{"compound": "TaV2CN2", "space_group": "Amm2", "method": "LDA", "density of states within about 0.2 eV of the Fermi level [states/eV per atom]": 0.595}
{"compound": "NbZr2O6", "space_group": "Immm", "system": "-0.8% isotropic strain within the (001) plane", "method": "GGA-PBE", "density of states within about 0.2 eV of the Fermi level [states/eV per atom]": 0.638, "energy relative to the unstrained cell [meV/atom]": 1.701, "mean in-plane stress, positive in tension [GPa]": -3.069}